Calculated properties

1. R-3 SbI3(0001) covered by R-3m YOF(0001): r2SCAN+rVV10 ideal work of separation (W_sep) 0.228 J/m², shortest nearest-neighbour distance across the interface 3.17 angstrom, interface dipole barrier 0.0158 eV
2. R-3m Bi(0001) covered by Fm-3m Pt(110), lattice match 2: r2SCAN+rVV10 ideal work of separation (W_sep) 2.54 J/m², shortest nearest-neighbour distance across the interface 2.65 angstrom, ΔΦ (Pt relative to Bi) 1.29 eV